Simulation summary

LAK on r2SCAN geometries run on a-InGaZnO (In:Ga:Zn = 5:1:6), O atom (bonded to 3 In and 1 Ga; 3.90 Å from the defect) at interstitial H (charge +1; as a hydroxyl; nearest metals Zn at 2.4 Å, Zn at 2.5 Å, In at 2.5 Å, Zn at 2.5 Å and Ga at 2.6 Å) (remark: such values missed their lab check; a learned potential made the glass) finished: quadrupole coupling C_Q of ¹⁷O = 2.32 MHz